Calculated properties

A two-dimensional structure of SnGeS<sub>2</sub>Se<sub>2</sub> (space group Cm) (layer count 1) was studied in DFT (LDA), where its hole conductivity effective mass (directional harmonic mean) equals 0.439 m_e.
Within DFT (LDA), Ge<sub>4</sub>SeTe<sub>2</sub>S (space group Cm) (remark: doubtful: the gap is so narrow that the bands may be inverted) is found to have a hole conductivity effective mass (directional harmonic mean) of 0.143 m_e.
ordered InSe<sub>0.5</sub>S<sub>0.5</sub> (space group Imm2) was studied in mTASK, where its hole conductivity effective mass (directional harmonic mean) equals 0.424 m_e.
Within mBEEF, Ga<sub>3</sub>AlBAs<sub>5</sub> (space group Cm) is found to have a hole conductivity effective mass (directional harmonic mean) of 0.169 m_e.
bismuth selenochloride (BiSeCl) (space group Pnma) was studied in WC, where its hole conductivity effective mass (directional harmonic mean) equals 1.424 m_e.
Within DFT (r2SCAN), Cd5SSeTe3 (space group Cm) is found to have a hole conductivity effective mass (directional harmonic mean) of 0.442 m_e.
La<sub>2</sub>BiSn<sub>3</sub>O<sub>6</sub>Br<sub>3</sub> (space group Cm) was studied in DFT (r2SCAN), where its hole conductivity effective mass (directional harmonic mean) equals 1.118 m_e and its mixing enthalpy with respect to Fmm2 LaSnO<sub>2</sub>Br and Fmm2 BiSnO<sub>2</sub>Br equals -5.912 meV per atom.
CaBiS<sub>2</sub>Br (space group C2/m) was studied in DFT (r2SCAN), where its hole conductivity effective mass (directional harmonic mean) equals 2.420 m_e.
Within rVV10, a two-dimensional structure of Hf<sub>3</sub>TiS<sub>5</sub>Se<sub>3</sub> (space group Cm) (number of layers: 2) is found to have a hole conductivity effective mass (directional harmonic mean) of 0.217 m_e.
NaLi4NBr2 (space group R-3m) was studied in r²SCAN+D3(BJ)-ATM, where its hole conductivity effective mass (directional harmonic mean) equals 1.137 m_e.
Within hybrid DFT (HSE06), ScF3 (space group Pm-3m) (remark: doubtful) is found to have a hole conductivity effective mass (directional harmonic mean) of 3.276 m_e.
Within DFT (PBEsol), Y<sub>2</sub>ScGa<sub>3</sub>O<sub>9</sub> (space group P6<sub>3</sub>) (remark: doubtful) is found to have a hole conductivity effective mass (directional harmonic mean) of 4.687 m_e.